First-principles data

At the r2SCAN level, tetragonal PrFe₃CoSi₄ (space group I4/mmm, #139) shows a modulus of elasticity in shear of 114 GPa and a Young modulus of 279 GPa.
According to r2SCAN, hexagonal TiPdAs (space group P6̄2m, #189) has a modulus of elasticity in shear of 63 GPa and a Young modulus of 167 GPa.
According to PBE, cubic Na₂TaSbO₆ (space group Fm3̄m, #225) has a modulus of elasticity in shear of 108 GPa and a Young modulus of 268 GPa.
According to r2SCAN, B2 YPd has a modulus of elasticity in shear of 33 GPa and a Young modulus of 90 GPa.
According to r2SCAN, hexagonal Hf₆IrPbBi (space group P6̄, #174) has a modulus of elasticity in shear of 57 GPa and a Young modulus of 149 GPa.
At the PBE level, orthorhombic Mg₂AuIn₂ (space group Cmmm, #65) shows a modulus of elasticity in shear of 13 GPa and a Young modulus of 37 GPa.
At the r2SCAN level, trigonal NaCaScF₆ (space group P3, #143) shows a modulus of elasticity in shear of 49.6 GPa and a Young modulus of 126 GPa.
At the PBE level, spinel MgV₂O₄ shows a modulus of elasticity in shear of 61 GPa and a Young modulus of 164 GPa.
According to r2SCAN, rhombohedral KInO₂ (space group R3̄m, #166) has a modulus of elasticity in shear of 54 GPa and a Young modulus of 139 GPa.
At the PBE level, NaSbF6 (space group R-3) shows a modulus of elasticity in shear of 6.4 GPa and a Young modulus of 14 GPa.
According to r2SCAN+rVV10, monoclinic K₂Ti₆O₁₂Se (space group C2/m, #12) has a modulus of elasticity in shear of 33 GPa and a Young modulus of 82 GPa.
At the PBE level, orthorhombic NbPt₂ (space group Cmcm, #63) (ISPIN = 1) shows a modulus of elasticity in shear of 93 GPa and a Young modulus of 245 GPa.